| Compound | Space group | Theory | Result |
|---|---|---|---|
| Mg2NiGa2 | C2/m | DFT (r2SCAN) | mean Bader charge (Mg) 1.56 e; mean Bader charge (Ni) -1.12 e; mean Bader charge (Ga) -1.00 e |
| Nb2CoNi3 | P63/mmc | DFT (r2SCAN) | mean Bader charge (Nb) 0.97 e; mean Bader charge (Co) -0.37 e; mean Bader charge (Ni) -0.53 e |
| Ta12O29(AsO4) | C2 | DFT (r2SCAN) | mean Bader charge (Ta) 3.07 e; mean Bader charge (As) 2.92 e; mean Bader charge (O) -1.20 e |
| La3Au4In7 | C2/m | DFT (r2SCAN) | mean Bader charge (La) 1.53 e; mean Bader charge (Au) -1.29 e; mean Bader charge (In) 0.08 e |